First-principles data

| crystal | symmetry | case | functional | remark | volume [Å³ per atom] |
|---|---|---|---|---|---|
| Hf3ZrO8 | P-4m2 | - | CHGNet 0.3.0 (machine-learned potential) | - | 11 |
| tetragonal MnHgS2 | P-4m2, tetragonal | - | GGA-PBE | not the ground state | 24 |
| orthorhombic GaAl2As3 | Imm2, orthorhombic | - | r²SCAN | - | 23 |
| monoclinic Sn2Ge2SSe7 | Cm, monoclinic | +3% uniaxial strain parallel to [001] | PET-MAD-S 1.6+D3(BJ) (machine-learned potential) | - | 24 |